KHgF2 [Pm] by r²SCAN+SOC → energy separation of the spin-split valence bands 3 meV, energy separation of the spin-split conduction bands 0.00 meV
rhombohedral Cs₃AgSe₂ [#167] by r²SCAN+SOC → energy separation of the spin-split valence bands 0.00 meV, spin-splitting parameter α of the valence band 0.00 eV Å, energy separation of the spin-split conduction bands 0.00 meV, conduction band spin splitting parameter αc 0.00 eV Å
monoclinic Tl₂LaYSe₄ [#10] by r²SCAN+SOC → energy separation of the spin-split valence bands 0.00 meV, spin-splitting parameter α of the valence band 0.00 eV Å, energy separation of the spin-split conduction bands 0.00 meV, conduction band spin splitting parameter αc 0.00 eV Å
orthorhombic Sr₃ScP₃ [#62] by r²SCAN+SOC → energy separation of the spin-split valence bands 0.00 meV, spin-splitting parameter α of the valence band 0.00 eV Å, energy separation of the spin-split conduction bands 0.00 meV, conduction band spin splitting parameter αc 0.00 eV Å
monoclinic Rb₂LaBiSe₄ [#10] by r²SCAN+SOC → energy separation of the spin-split valence bands 0.00 meV, spin-splitting parameter α of the valence band 0.00 eV Å, energy separation of the spin-split conduction bands 0.00 meV, conduction band spin splitting parameter αc 0.00 eV Å
C2H8CaO6P2 [C2/c] by r²SCAN+SOC → energy separation of the spin-split valence bands 0.00 meV, spin-splitting parameter α of the valence band 0.00 eV Å, energy separation of the spin-split conduction bands 0.00 meV, conduction band spin splitting parameter αc 0.00 eV Å
monoclinic SrCuPaS₄ [#11] by r²SCAN+SOC → energy separation of the spin-split valence bands 0.00 meV, spin-splitting parameter α of the valence band 0.00 eV Å, energy separation of the spin-split conduction bands 0.00 meV, conduction band spin splitting parameter αc 0.00 eV Å
AcAu3Sc4O12 [Im-3] by r²SCAN+SOC → energy separation of the spin-split valence bands 0.00 meV, spin-splitting parameter α of the valence band 0.00 eV Å, CB split-off energy 0.017 eV, energy separation of the spin-split conduction bands 0.00 meV, conduction band spin splitting parameter αc 0.00 eV Å
rhombohedral La₂MgSiO₆ [#148] by r²SCAN+SOC → energy separation of the spin-split valence bands 0.00 meV, spin-splitting parameter α of the valence band 0.00 eV Å, energy separation of the spin-split conduction bands 0.00 meV, conduction band spin splitting parameter αc 0.00 eV Å
orthorhombic CsKLiI₃ [#63] by r²SCAN+SOC → energy separation of the spin-split valence bands 0.00 meV, spin-splitting parameter α of the valence band 0.00 eV Å, energy separation of the spin-split conduction bands 0.00 meV, conduction band spin splitting parameter αc 0.00 eV Å
SrLaGaO4 [I4mm] by r²SCAN+SOC → energy separation of the spin-split valence bands 49 meV, energy separation of the spin-split conduction bands 0.00 meV
C16H16 [P21/c] by r²SCAN+SOC → energy separation of the spin-split valence bands 0.00 meV, spin-splitting parameter α of the valence band 0.00 eV Å, energy separation of the spin-split conduction bands 0.00 meV, conduction band spin splitting parameter αc 0.00 eV Å